First-principles data

Compound, System, Theory, Remark, ΔBE(Ga 2p) relative to the Ga mean in the defect-free film [eV]
"a-InGaZnO4 (low density, 4.75 g/cc)", "Ga atom (with a share of the trapped electrons; neighbours O at 1.80 and 1.93 Å; nearest metal In at 2.66 Å; 1.65 Å from the defect) at an O vacancy holding one H (charge -1; as H on metal; the missing O was bonded to 1 In and 2 Ga; nearest metals Ga at 1.6 Å, Ga at 1.8 Å, In at 2.3 Å, Zn at 3.2 Å and Zn at 3.2 Å)", LAK ΔSCF on r2SCAN geometries, "not checked against measurements; a learned potential made the glass; metals trap two of the electrons, and in HSE06 such forms are almost never as stable as charge +1; without the cell's charged background, about 0.2 eV higher per unit of positive charge", -0.02